| Formula | System | Theory | Remark | O K-edge absorption onset at a cross section of 0.25 Mb [eV] | Centre of gravity of the oxygen K-edge X-ray absorption spectrum over 528–548 eV [eV] | Energy of the 1st of 4 peaks in the oxygen K-edge X-ray absorption spectrum [eV] | Energy of the 2nd of 4 maxima in the oxygen K-edge X-ray absorption spectrum [eV] | Energy position of peak 3 of 4 in the O K-edge absorption spectrum [eV] | O K-edge XANES peak energy (peak 4 of 4) [eV] |
|---|---|---|---|---|---|---|---|---|---|
| InGaZnO4 (amorphous, low density, 5.53 g/cm³) | O atom (neighbours Ga at 1.82 Å (which has 4 O), Zn at 1.99 Å (4 O), In at 2.10 Å (5 O)), quenched structure 2, no defects, broadening of 1 eV, energy axis shifted so the ZnO peak matches experiment | r²SCAN with a full core hole | such values missed their lab check; a learned potential made the glass | 531.57 | 538.59 | 534.0 | 536.3 | 539.3 | 545.7 |